Calculated properties

Compound  Space group  System  Method  Remark  Result
Sc2AlGaN4  C2/m  +2.4% biaxial strain in the (001) plane  DD-r2SCANH  -  computed lowest direct bandgap 2.813 eV
HfV3Ru4  P4/mmm  -  HSEsol  -  mean density of states in a window of roughly ±0.2 eV centred on EF 0.329 states/eV per atom; DOS spin polarization near EF 50.62 %; largest atomic spin magnetic moment 2.018 μ_B
TaVSi2As2  P4mm  -  r2SCAN  doubtful  phonon contribution to the basal-plane electrical resistivity at 300 K 50.02 μΩ cm; ρc (phonon-limited, 300 K) 48.33 μΩ cm; electron-phonon interaction constant lambda 0.174; electron mean free path λ (300 K) 10.21 nm
SrRuGa  P4/nmm  -  MACE-MPA-0 (machine-learned potential)  without LO-TO splitting  highest-frequency Γ mode without LO–TO splitting 219 cm^-1
Au6Pd  P4/mmm  -  EAM (force field)  -  lowest zone-center optical phonon frequency (negative if imaginary) 53.61 cm^-1
LuZrSbO6  P312  -  PBEsol  -  lowest zone-center optical phonon frequency (negative if imaginary) 78.73 cm^-1; direction-averaged optical dielectric constant 4.409; orientationally averaged refractive index in the long-wavelength limit 2.100; optical birefringence (extraordinary minus ordinary) -0.203
TaSi4C3Ge2  Cm  -  HSE12  -  computed Eg 0.00 eV
Mg2CdHg4Se7  R3m  -  r2SCAN  without LO-TO splitting  highest-frequency Γ mode without LO–TO splitting 306 cm^-1
MnNi5  Cmmm  -  HSE06  -  speed of sound (longitudinal, polycrystalline) 5.296 km s⁻¹; isotropic aggregate VS 2.927 km s⁻¹; Debye temperature from elastic constants 429.3 K
TaTi2N3  P31m  -  PET-OMAD-S (machine-learned potential)  -  V/N 12.2 A^3/atom
MgZnPb2As4  I-4  -  PBEsol  -  V/N 27.6 A^3/atom
TiMoNbIr  F-43m  -  SevenNet-0 (machine-learned potential)  -  bulk modulus 236 GPa